Computed values

Sn3S5Se in Cm, monoclinic by r²SCAN+rVV10 -> orientationally averaged effective hole mass (harmonic average) 0.610 mₑ
CsAuClF2 in C2/m, monoclinic by HSEsol (remark: doubtful) -> orientationally averaged effective hole mass (harmonic average) 3.136 mₑ
ordered GaTe0.5Se0.5 in C2/m, monoclinic, atomically thin sheet, layer count 2 by r²SCAN+rVV10 -> orientationally averaged effective hole mass (harmonic average) 2.038 mₑ
MgGaAlSe2STe in P1, triclinic by SCAN+rVV10 (remark: doubtful) -> orientationally averaged effective hole mass (harmonic average) 1.035 mₑ
La3AuS6 in P-1 by DFT-r2SCAN (remark: doubtful) -> orientationally averaged effective hole mass (harmonic average) 1.002 mₑ
ordered Mg0.5Zn0.5Te0.75Se0.25 in Pm, monoclinic by DFT-r2SCAN -> orientationally averaged effective hole mass (harmonic average) 0.438 mₑ, enthalpy of mixing ΔH_mix from the Pm end members MgZnTe2 and MgZnSe2 7.718 meV/atom
CoRh3Te4Br4 in R3m, rhombohedral by DFT-HSE06 -> orientationally averaged effective hole mass (harmonic average) 1.004 mₑ
SrPbScBiO6 in R3, rhombohedral by MVS -> orientationally averaged effective hole mass (harmonic average) 1.429 mₑ
SiAsS in P-1, triclinic, atomically thin sheet, layer count 2 by r²SCAN+D3(BJ) -> orientationally averaged effective hole mass (harmonic average) 2.072 mₑ
ZrS2 (zirconium disulphide) in R-3m, rhombohedral, atomically thin sheet, 1-layer by rVV10 -> orientationally averaged effective hole mass (harmonic average) 0.271 mₑ
Cd4MnS4Se in I-4 by DFT-PBEsol -> orientationally averaged effective hole mass (harmonic average) 0.205 mₑ, modulus of rigidity (Hill average) 16.71 GPa, isotropic Young's modulus in the Voigt–Reuss–Hill (VRH) scheme 45.87 GPa, second-order elastic constant C11 78.60 GPa, second-order elastic constant C12 48.45 GPa, second-order elastic constant C13 53.65 GPa
ScAlTa2O8 in P1, triclinic by DFT-r2SCAN (remark: doubtful) -> orientationally averaged effective hole mass (harmonic average) 3.156 mₑ
YLuO3 in R3c, rhombohedral by DFT-r2SCAN (remark: doubtful) -> orientationally averaged effective hole mass (harmonic average) 2.499 mₑ
Ca2LaInSeS3 in Pm, monoclinic by MS1 (remark: doubtful: the gap is so narrow that the bands may be inverted) -> orientationally averaged effective hole mass (harmonic average) 0.510 mₑ
Zr3MoN6 in Cmc21 by DFT-r2SCAN (remark: doubtful) -> orientationally averaged effective hole mass (harmonic average) 1.791 mₑ
Li4SO3H4 in Pm, monoclinic by AM05 -> orientationally averaged effective hole mass (harmonic average) 1.216 mₑ
SrMg5Se2S4 in C2, monoclinic by DFT-HSE06 -> orientationally averaged effective hole mass (harmonic average) 0.498 mₑ, enthalpy of mixing ΔH_mix from the C2/m end members SrMg5Se6 and SrMg5S6 10.70 meV/atom
ordered GaP0.4As0.6 in Imm2, orthorhombic by DFT-PBEsol -> orientationally averaged effective hole mass (harmonic average) 0.136 mₑ
CrBO4 in I-4 by MS1 (remark: doubtful) -> orientationally averaged effective hole mass (harmonic average) 4.901 mₑ
Rb2TeAt6 in I4/m, tetragonal by DFT-r2SCAN (remark: doubtful) -> orientationally averaged effective hole mass (harmonic average) 0.640 mₑ
Li2SrSe2 in P-3m1, trigonal by DFT (LDA) -> orientationally averaged effective hole mass (harmonic average) 0.504 mₑ
SbAlTe3 in P-1 by DFT-HSE06 (remark: doubtful: the gap is so narrow that the bands may be inverted) -> orientationally averaged effective hole mass (harmonic average) 0.552 mₑ
CsRbAuP in Ama2, orthorhombic by WC+SOC -> orientationally averaged effective hole mass (harmonic average) 1.341 mₑ
Hf2PtNiSi2 in R3m, rhombohedral by DFT-HSE06 -> orientationally averaged effective hole mass (harmonic average) 0.552 mₑ, modulus of rigidity (Hill average) 83.63 GPa, isotropic Young's modulus in the Voigt–Reuss–Hill (VRH) scheme 215.2 GPa, second-order elastic constant C11 281.1 GPa, second-order elastic constant C12 116.5 GPa, second-order elastic constant C13 105.2 GPa